amorphous InGaZnO4 of low density (5.53 g/cm³), O atom (bonded to 2 Ga and 1 Zn; 2.57 Å from the defect) at an O vacancy holding one H (charge -1; as H on metal; the missing O was bonded to 1 Ga and 2 Zn; nearest metals Ga at 1.8 Å, Zn at 2.1 Å, Zn at 2.6 Å, In at 2.9 Å and Ga at 3.1 Å) | r2SCAN (remark: not checked against measurements; a learned potential made the glass; the structure isn't a minimum in HSE06; it may ionize in a larger cell; metals trap two of the electrons, and in HSE06 such forms are almost never as stable as charge +1; includes a lasting rearrangement of the glass; without the cell's charged background, about 0.2 eV higher per unit of positive charge; with the core hole its sign may differ) | initial-state O 1s core-level binding energy shift relative to the O average in the defect-free film: -0.21 eV | initial-state chemical shift of the O 1s XPS binding energy from the same atom's defect-free value: -0.20 eV